Within optB86b-vdW, NaNbO3 in R3c (remark: doubtful) is found to have a hole mass (harmonic mean over directions) of 2.919 m_e.
Within r²SCAN, K2SeBr6 in Fm-3m (uniaxially strained by -2% along [111]) (remark: doubtful) is found to have a hole mass (harmonic mean over directions) of 1.052 m_e.
Pb4SSe2Te in R3m was studied in LDA (remark: doubtful), where its hole mass (harmonic mean over directions) equals 0.118 m_e.
Within PBE, Hf2ZrSnO8 in I-42m is found to have a hole mass (harmonic mean over directions) of 1.598 m_e.
Within LDA, CsInO2 in P63/mmc (at p = 8 GPa) is found to have a hole mass (harmonic mean over directions) of 0.947 m_e.
Within optB88-vdW, HgCdTe2 in R3m (on the lattice of PbCdTe2) (remark: doubtful: the gap is so narrow that the bands may be inverted) is found to have a hole mass (harmonic mean over directions) of 0.128 m_e.
Within rev-vdW-DF2, WMo3S6Te2 in Imm2 (remark: doubtful: the gap is so narrow that the bands may be inverted) is found to have a hole mass (harmonic mean over directions) of 2.204 m_e.
LaLuAl2O6 in I-42m (at p = 6 GPa) was studied in r2SCAN+D3(BJ), where its hole mass (harmonic mean over directions) equals 1.106 m_e.
Within PBEsol, MgZnGe2O6 in R3 (uniaxially strained by +1.2% along [11-20]) is found to have a hole mass (harmonic mean over directions) of 2.191 m_e, an energy relative to the unstrained cell of 1.103 meV/atom and a uniaxial stress, positive in tension of 3.251 GPa.
Within r²SCAN, Y3Au3Sb4 in I-43d ((001) biaxial strain, ε = +1.2%) is found to have a hole mass (harmonic mean over directions) of 0.791 m_e, an energy relative to the unstrained cell of 3.221 meV/atom and a mean in-plane stress, positive in tension of 1.752 GPa.
Within PBEsol, GeSi3O8 in Fmm2 (at p = 6 GPa) (remark: doubtful) is found to have a hole mass (harmonic mean over directions) of 2.082 m_e.
Within PW91, Ga2AlN3 in P3m1 is found to have a hole mass (harmonic mean over directions) of 0.610 m_e.
NaCl-type CsF (at p = 2 GPa) was studied in r²SCAN, where its hole mass (harmonic mean over directions) equals 1.731 m_e.
Within PBEsol, Cs4SeS4 in P-43m (remark: doubtful) is found to have a hole mass (harmonic mean over directions) of 6.905 m_e.
HgZn3S4 in P3m1 ((0001) biaxial strain, ε = +0.75%) was studied in PW91, where its hole mass (harmonic mean over directions) equals 0.395 m_e.
KBiTi2O6 in Fm-3m (at p = 8 GPa) was studied in revPBE (remark: doubtful), where its hole mass (harmonic mean over directions) equals 1.340 m_e.
Within r²SCAN, cubic CsO4Cl (uniaxially strained by +0.5% along [110]) (remark: doubtful) is found to have a hole mass (harmonic mean over directions) of 3.634 m_e.
Within PBEsol, Sr3ZnHF7 in Amm2 is found to have a hole mass (harmonic mean over directions) of 2.309 m_e.
MgCdZnS3 in P3m1 was studied in PBE, where its hole mass (harmonic mean over directions) equals 0.489 m_e, its shear modulus (Hill average) equals 21.37 GPa, its Young's modulus (Hill average) equals 57.10 GPa, its elastic constant C11 equals 91.84 GPa and its elastic constant C12 equals 42.86 GPa.
Within PBE, hexagonal La2O3 in P-3m1 ((0001) biaxial strain, ε = -1.5%) (remark: doubtful) is found to have a hole mass (harmonic mean over directions) of 1.315 m_e.
SnPtS4 in P-3m1 was studied in GLLB-SC, where its hole mass (harmonic mean over directions) equals 1.448 m_e.
Within LDA, Sn2GeSiO8 in C2/m is found to have a hole mass (harmonic mean over directions) of 1.325 m_e.
Ba2ZrTiO6 in Fm-3m (-1.5% uniaxial strain along [110], other dimensions held) was studied in AM05 (remark: doubtful), where its hole mass (harmonic mean over directions) equals 1.144 m_e.
Within TASK, Cd2HgS2Se in Imm2 is found to have a hole mass (harmonic mean over directions) of 0.341 m_e.
Within GLLB-SC, Cd3ZnSe4 in Cm is found to have a hole mass (harmonic mean over directions) of 0.293 m_e.
AlB3N4 in Imm2 (at p = 3 GPa) was studied in LDA (remark: doubtful), where its hole mass (harmonic mean over directions) equals 1.158 m_e.
In4Te2SeS in P3m1 was studied in r2SCAN+D3(BJ), where its hole mass (harmonic mean over directions) equals 0.181 m_e.
Within rev-vdW-DF2, W2Mo2S7Se in Cm is found to have a hole mass (harmonic mean over directions) of 0.683 m_e.
Within r²SCAN, CdS in P3m1 is found to have a hole mass (harmonic mean over directions) of 0.370 m_e. In experiments on CdS (wurtzite, zincblende), the hole mass is 0.8 m_e (300 K).
Within r²SCAN, CdZnTe2 in Cm ((001) biaxial strain, ε = +1.5%) is found to have a hole mass (harmonic mean over directions) of 0.269 m_e, an energy relative to the unstrained cell of 2.640 meV/atom and a mean in-plane stress, positive in tension of 0.941 GPa.
SnC3O8 in C2 was studied in PBE, where its hole mass (harmonic mean over directions) equals 3.095 m_e.
MgTe3 in P-421m was studied in r²SCAN, where its hole mass (harmonic mean over directions) equals 0.449 m_e.